Computed values

| compound | case | functional | remark | result |
|---|---|---|---|---|
| the gas-phase dissociative ionization e⁻ + SnMe → Sn + CH3⁺ + 2 e⁻ | - | ωB97M-V//ωB97X-D3(BJ) | not checked against measurements; an atom's spin-orbit lowering may be too small | thermochemical threshold energy at 0 K 12.00 eV |
| defect complex of an oxygen vacancy and an added fluorine atom near the a-SiO₂/a-InGaZnO₄ heterointerface (model 2) | distance from interface 2 into the amorphous SiO₂: 5.7 Å | HSE06 hybrid DFT | one site in one model; not checked against measurements | binding energy (positive if bound) relative to interstitial F 5.4 Å into the amorphous SiO2 (Fermi level at the VBM of amorphous InGaZnO4) 2.76 eV; binding energy (positive if bound) relative to interstitial F 5.4 Å into the amorphous SiO2 (Fermi level at mid-gap of amorphous InGaZnO4) 4.07 eV; binding energy (positive if bound) relative to interstitial F 5.4 Å into the amorphous SiO2 (Fermi level at the CBM of amorphous InGaZnO4) 4.67 eV |
| amorphous In-Ga-Zn oxide (In:Ga:Zn = 4:2:3) | O atom (neighbours Zn at 1.93 Å (which has 4 O), Zn at 2.01 Å (4 O), In at 2.17 Å (6 O), In at 2.24 Å (6 O)), defect-free, quenched sample 1, 1 eV broadening, energy scale calibrated to ZnO's measured peak | r²SCAN with a full core hole | not checked against measurements; a learned potential made the glass | peak cross-section of the O K-edge absorption (1st of 2 peaks) 0.94 Mb; peak cross-section of the O K-edge absorption (2nd of 2 peaks) 1.01 Mb |
| adsorbed CH₃CH₂OH on Mo(110) with preadsorbed Br at 5.3 atoms/nm² | slab cell with a surface area of 1.12 nm² | optB88-vdW//rev-vdW-DF2 | the same calculation in rev-vdW-DF2 missed its lab check on clean surfaces; the layer rearranges into a higher form than its reference, and a lower one may exist | adsorption energy (negative if bound) -0.83 eV; change in adsorption energy from the clean surface (positive if weaker) 0.13 eV |
| CNH adsorbed on Ru(10-11) | - | r²SCAN+rVV10//rev-vdW-DF2 | the same calculation in rev-vdW-DF2 missed its lab check | formation energy (against CH4(g), NH3(g) and H2(g)) 0.81 eV |
| the aqueous cleavage of the In-O bond of In(OH)2(H2O)-OGa(OH)2(H2O) (a cluster model of an oxide of In, Ga, Zn or Sn, such as IGZO or ITO) by HF2⁻ | 3 further explicit waters, etchant at 1 mol/L, a path on which the metal first binds the new group | ωB97M-V/SMD//B3LYP-D4 | this method missed its lab check; the change with temperature is unreliable; the metal has fewer neighbors than in many solids, so may react far more easily than its film; the metal may hold too few waters; ωB97M-V's barriers on metals are below measured ones; forms with a further bridge, which can be much lower, were left out | Gibbs energy barrier at 80 °C (largest rise from the reactants or any minimum reached first) 45.2 kJ/mol; log10 of the Eyring rate per bond in s⁻¹ (80 °C, 1 mol/L of etchant) 6.2 |
| scission of the Si-N bond of Si(OH)₂F-NHSiH₃ (a Si3N4 model cluster) by HF₂⁻ in aqueous solution | with 3 extra explicit water molecules and 1 M etchant, via an associative route | LC-ωPBE-D3(BJ)/SMD//B3LYP-D4 | this method missed its lab check | Gibbs energy of the reactant complex relative to the separated reactants (25 °C) 12.7 kJ/mol; Gibbs energy of the first transition state relative to the separated reactants (Si-F forms and H transfer, 25 °C) 40.9 kJ/mol; Gibbs energy of the first intermediate relative to the separated reactants (adduct, 25 °C) 12.9 kJ/mol; Gibbs energy of the second transition state relative to the separated reactants (2 H transfers, 25 °C) 28.7 kJ/mol; Gibbs energy of the second intermediate relative to the separated reactants (adduct, 25 °C) -3.4 kJ/mol; Gibbs energy of the third transition state relative to the separated reactants (Si-N breaks, 25 °C) 1.8 kJ/mol |
| aqueous conversion of [Cu(H2NSO3)(H2O)3] (roughly tetrahedral, singlet, ligand bound by 1 amide N) to [Cu(H2NSO3)(H2O)] (linear, singlet, ligand bound by 1 amide N) | balanced by liquid water; ligand, in any protonation state: sulfamate | PBE0-D3(BJ)/SMD//B3LYP-D4 with no outer waters | not checked against measurements | standard Gibbs energy change at 25 °C -7.1 kJ/mol |